PBE run on PbAuY (#216) finished: DOS within ~0.4 eV of EF = 0.130 states/eV per atom
LDA run on Al4In2N5P (#156), neutral vacancy on the In sublattice (4-fold site), cell size N_atoms = 36 finished: DOS within ~0.4 eV of EF = 0.231 states/eV per atom
PBE run on La5Sb3 (#193), neutral native La interstitial, cell size N_atoms = 32 finished: DOS within ~0.4 eV of EF = 1.061 states/eV per atom
r²SCAN run on CaB3C3 (#160), Zr dopant on a Ca site, 1 out of 4 (remark: doubtful) finished: DOS within ~0.4 eV of EF = 0.232 states/eV per atom
PBEsol run on MgZn2-type Al2Hf, Ti dopant on a Hf site, 1 out of 12 finished: DOS within ~0.4 eV of EF = 0.371 states/eV per atom
PBEsol run on D023 ZrAl3 (I4/mmm), neutral Al-on-Zr antisite, 40-atom cell finished: DOS within ~0.4 eV of EF = 0.320 states/eV per atom
revTPSS run on Cu2SrSb2 (#129), neutral vacancy on the Cu sublattice (5-fold site), cell size N_atoms = 30 finished: DOS within ~0.4 eV of EF = 0.312 states/eV per atom
PBEsol run on MoN (P63/mmc), O substituting for N, 1 in 16 finished: DOS within ~0.4 eV of EF = 0.456 states/eV per atom